freestanding ZrO2 membrane with (101) faces and 8 cation layers, derived from the polar oIII polymorph (Pca2_1), polar axis along c, under +1.5% biaxial strain, clean surfaces | one-shot HSE06 on r²SCAN+rVV10 orbitals and geometries (remark: not checked against measurements; includes the effect of the field from its faces' net charge; it may have no barrier to the lower form; only metastable) | slab excess energy over the equally strained bulk, divided by the combined area of both faces: 1.709 J/m2 | E_rel (ref. bulk m-phase, P21/c, at zero strain): 590.9 meV per cation
suspended 5-cation-layer-thick membrane cut parallel to the (011) plane of polar orthorhombic HfO2 (Pmn2_1), indexed on a 3.4 × 5.1 × 3.8 Å cell, in-plane lattice relaxed, with areas as cut, bare, faces named by its polarization as cut | one-shot HSE06 on r²SCAN+rVV10 orbitals and geometries (remark: not checked against measurements; the film left that phase as it relaxed, and what it became depends on the search) | surface excess energy per unit area relative to the parent crystal, averaged over both sides: 0.609 J/m2 | ΔE vs. bulk monoclinic (P21/c): 301.3 meV per cation
freestanding Hf0.5Zr0.5O2 membrane with (001) faces and 7 cation layers, derived from the polar oIII polymorph (Pca2_1), polar axis along c, alternating Hf and Zr planes, clean surfaces labeled by the as-cut polarization | r²SCAN+rVV10 (remark: not checked against measurements; the film left that phase as it relaxed, and what it became depends on the search) | surface excess energy per unit area relative to the parent crystal, averaged over both sides: 1.970 J/m2 | ΔE vs. bulk monoclinic (P21/c): 503.8 meV per cation | vacuum level difference between the polar faces (positive minus negative): 0.09 eV